Computed values

Within DFT-PBEsol, Br<sub>3</sub>CsF<sub>6</sub>Rb<sub>2</sub> in C2/m is found to have a hole mass (harmonic mean over directions) of 2.958 m_e, a highest zone-centre vibration of the computed cell of 456.1 cm⁻¹ and an energy of mixing from RbBrF2 and CsBrF2 in the R-3m structure of 0.334 meV/atom.
CdMg<sub>2</sub>Pd<sub>3</sub>Zn<sub>2</sub> in Immm was studied in DFT-HSE06, where its lowest optical phonon at the zone centre (negative if imaginary) equals 74.74 cm⁻¹.
Ga3AlP3N in Pmm2 was studied in DFT-r2SCAN, where its volume equals 17.5 Å³ per atom.
Within rVV10, BiSb<sub>3</sub>Se<sub>6</sub> in Cm (remark: without LO-TO splitting) is found to have a top optical phonon of 189 cm⁻¹.
Within DFT (LDA), F<sub>6</sub>PdTl<sub>2</sub> in Fm-3m (-2.25% uniaxial strain along [110], other dimensions held) is found to have an energy relative to the unstrained cell of 1.909 meV/atom and a uniaxial stress, positive in tension of -1.149 GPa.
Within DFT (LDA), Na3Ag3Sb2 in R-3m (+2% uniaxial strain along [0001]) is found to have a volume of 24.1 Å³ per atom.
Within DFT-HSE06, Cu<sub>2</sub>InLaO<sub>4</sub> in P-3m1 is found to have a calculated smallest direct gap of 2.399 eV.
Within r2SCAN+SOC, trigonal GaLiRbCsH<sub>6</sub> in P3m1 is found to have a mean electron mass of 0.42 electron masses.